According to DD-r2SCAN, a W$_{\mathrm{Hf}}$-H$_{\mathrm{i}}$ pair in ordered Hf$_{0.5}$Zr$_{0.5}$O$_{2}$ (space group Pc, No. 7) (net spin moment: 2 μB for charge +1, 1 μB for charge 0, metastable defect configuration for charge 0) (remark: a lower electronic state was found; the host also self-traps holes; such values missed their lab check) has an E$_{em}$ for hole capture at q = 0 (vertical, if radiative) of 3.92 eV and a vertical optical ionization energy, hole to the valence band, initial charge state +1 of 6.20 eV.
According to vdW-DF2, H$_{2}$O$_{2}$/θ-TaN(0001) with a full monolayer of NH on the next-layer N positions (1.12 intact molecules per nm²) (remark: not checked against measurements; an idealized termination) has an electronic adsorption energy ΔE$_{ads}$, exothermic negative of -0.33 eV.
At the B3LYP-D4/C-PCM level, the intermediate in the aqueous oxidation of the Si-H bond of SiH-H on an edge of a ten-atom cage cut from silicon and capped with H, as on a (100) face (a cluster model of silicon) by ClO⁻ (3 further explicit waters, etchant at 1 mol/L, multistep oxidation; at this point: adduct) shows a silicon–hydrogen separation along the bond to the leaving group of 1.487 angstrom, an interatomic distance between Si and O in the new bond of 2.354 angstrom and a new bond–leaving group bond angle of 73 °.
At the r2SCAN on HSE06 geometries level, a F$_{\mathrm{N}}$-Mn$_{\mathrm{Ga}}$ pair in gallium nitride (GaN) (charge -1, spin 5/2, about C1 symmetry, nucleus: N with 3 Ga at 1.89 to 1.92 Å and 1 Mn at 2.09 Å, 2.09 Å from the atom with the most spin) (remark: in a test radical the isotropic part was over 25% off the all-electron value) shows a ¹⁴N isotropic hyperfine coupling constant of 2.94 MHz and an axial part b of the ¹⁴N hyperfine interaction (A∥ = a$_{iso}$ + 2b) of 0.48 MHz.
At the RPBE//r2SCAN+rVV10 level, the reaction Ti(NMe2)3* → Ti(NMe2)2* + NMe2* (further dissociation; following Ti(NMe2)4 → Ti(NMe2)3* + NMe2*; the grafted Ti is bonded to three Ta of the surface) on bare Ta(110) (1.23 nm² cell) (remark: not checked against measurements; a structure isn't fully relaxed; the starting surface has a lower form) shows an E$_{act}$ of 0.73 eV and a ΔE‡_rev of 0.07 eV.
According to rev-vdW-DF2 on r2SCAN+rVV10 geometries, one H2 molecule in vitreous ZrSiO$_{4}$ (remark: not checked against measurements; a learned potential made the glass) has a solution energy E$_{sol}$ at the lowest-energy site (gas-phase reference, negative = bound, median over 5 simulation cells) of -0.04 eV.
According to r2SCAN with semicore states, a Ga atom (bonded to 5 O at 1.81 to 2.02 Å) in amorphous Ga-Zn-O with Ga:Zn = 1:1 (quenched structure 3, no defects) (remark: such values missed their lab check; a learned potential made the glass) has a C_Q (e²qQ/h) of ⁷¹Ga of -17.7 MHz.
According to rev-vdW-DF2, the band of the symmetric C-H stretch of CH3 bonded to Si (2 modes per cell) at the reacting site after the step O-H* + SiMe3(NEt2) → O-SiMe2(NEt2)* + CH4 on α-cristobalite SiO$_{2}$(101) surface with 4.9 single silanol groups per nm² (cell area 1.6 nm²) (remark: not checked against measurements; the product may have lower forms) has an integrated IR absorption intensity per cell, polarised along the surface normal of 5.9 km/mol.
According to RPBE//rev-vdW-DF2, the reaction H2O* + Cl* → HCl* + OH* on Al/Cu-terminated θ-CuAl2(101) (remark: the top lies below the separated reactants or products) has a ΔE‡ from the separately adsorbed reactants of 0.60 eV.
At the r2SCAN+rVV10 level, Pca2₁ ZrO$_{2}$ with 6.25% Nd on cation sites, compensated by vacancies on 1.56% of O sites ((111)-oriented film, ε = -2% (biaxial), one Zr$_{30}$Nd$_{2}$O$_{63}$ special quasirandom structure, monodomain, x1 along the long cell axis, x3 along P referenced to fluorite) (remark: not checked against measurements; functionals disagree widely) shows an effective piezoelectric coefficient d$_{33}$,f of a clamped film along the film normal of -5.37 pm/V.
According to PBE0-D3(BJ)//ωB97X-D3(BJ), the reactant complex of the gas-phase abstraction Co(EtCp)2 + H → Co(cyclo[C(CHCH3)CHCHCHCH])(EtCp) + H2 (triplet) (remark: not checked against measurements) has a relative enthalpy at 298 K (vs. separated reactants) of -97.0 kJ/mol.
At the transition-state theory with Eckart tunneling on ωB97M-V//ωB97X-D3(BJ) level, the gas-phase protolysis Sn(CH3)4 + HCOOH → Sn(HCOO)(CH3)3 + CH4 (remark: this method missed its lab check on rates) shows a log10 per-collision reaction probability (HPL, 100 °C) of -18.9, a log10 per-collision reaction probability (HPL, 200 °C) of -16.0, a log10 per-collision reaction probability (HPL, 300 °C) of -14.0 and a log10 per-collision reaction probability (HPL, 400 °C) of -12.6.